formula	symmetry	functional	result
MnC₁₂N₄H₈Se₂Cl₂	P-1	HSE	theoretical direct band gap 2.71 eV
Sc<sub>2</sub>PtAl	Pmm2, No. 25	r²SCAN	theoretical E<sub>g</sub> 0.00 eV
Fe<sub>3</sub>Co<sub>2</sub>Ni<sub>3</sub>	Immm, No. 71	r²SCAN	atomic volume 11.1 Å^3/atom
Nb<sub>2</sub>PtGa<sub>3</sub>	P6<sub>3</sub>/mmc, No. 194	r²SCAN	elastic shear modulus 89.8 GPa; Young's modulus 232 GPa; transverse contraction ratio 0.29; mass per unit volume 10.5 g cm⁻³; bulk modulus (K) 184 GPa; universal anisotropy index (5G_V/G<sub>R</sub> + K<sub>V</sub>/K<sub>R</sub> − 6) 0.02
Y<sub>3</sub>Zn<sub>4</sub>Si<sub>4</sub>	Immm, No. 71	r²SCAN	product of resistivity and electron mean free path along the least favourable axis 26.6 ×10⁻¹⁶ Ω m²
Li<sub>5</sub>SnAs<sub>3</sub>	C2/c, No. 15	r²SCAN	product of resistivity and electron mean free path along the least favourable axis 243 ×10⁻¹⁶ Ω m²
Ca<sub>2</sub>MnN<sub>3</sub>	C2/c, No. 15	r²SCAN	atomic volume 13.4 Å^3/atom
CrMn<sub>4</sub>Rh<sub>10</sub>Ga<sub>5</sub>	R-3m, No. 166	r²SCAN	chromium 3d occupation number per atom 4.8; band center ε_3d − E<sub>F</sub> of occupied Cr states -2.39 eV; manganese 3d occupation number per atom 5.5; band center ε_3d − E<sub>F</sub> of occupied Mn states -2.84 eV; rhodium 4d occupation number per atom 8.4; band center ε_4d − E<sub>F</sub> of occupied Rh states -2.85 eV